First-principles data

* NiNa₃O₃ (space group No. 9): r²SCAN calculated bandgap 1.29 eV
* SnMnCs₂Te₄ (space group No. 70): r2SCAN+rVV10 net magnetization 0.00 μB per atom
* ZrNb2Te6 (space group P-31m): r2SCAN+D4 E_f -0.67 eV atom⁻¹
* CrBaSi₂O₆ (space group No. 139): r2SCAN+U mass density 3.99 g/cm3, ΔE vs. competing phases 7 meV/atom
* Sc₂Cu₂PbO₅ (space group No. 12): r2SCAN+rVV10 volume 14.7 Å^3/atom
* Lu2Hf2O7 (space group C2/m): r²SCAN mass density 10.06 g/cm3, ΔE vs. competing phases 67 meV/atom, E_coh 7.53 eV atom⁻¹; vs lab value: Lu2Hf2O7 (disordered fluorite, Fm-3m): density 9.4 g/cm³ (approximate value)
* ordered W₀.₅Mo₀.₅Si₂N₄ (space group No. 187): HSE calculated min. direct gap 2.45 eV
* ordered Mg₀.₈Cd₀.₂S (space group No. 139): HSEsol calculated min. direct gap 3.10 eV, mass density 3.45 g/cm3, ΔE vs. competing phases 34 meV/atom
* Mn₂CaF₆ (space group No. 12): r²SCAN maximum local magnetic moment 4.38 Bohr magnetons, saturation magnetisation μ_0M_s 0.00 T, energy gain of the FM state over the most stable alternative spin configuration -9 meV per magnetic atom
* Tl₂SiTeO₆ (space group No. 163), compare: mixture: RPBE against the same mixture ΔE_RPBE vs. competing-phase mixture -10 meV/atom
* WCrO₃F (space group No. 5): r2SCAN+U calculated min. direct gap 1.72 eV
* ThMnCoGa2 (space group Imm2): r²SCAN net magnetization 0.00 μB per atom